Calculated properties

| formula | symmetry | functional | result |
|---|---|---|---|
| tetragonal Ga4Cu4Sr | #87 | r²SCAN | closest Cu–Ga contact distance 2.38 angstrom; closest Sr–Cu contact distance 3.20 angstrom |
| monoclinic NiCuF4 | #7 | r²SCAN+U | closest Cu–F contact distance 1.87 angstrom; closest Ni–F contact distance 2.00 angstrom |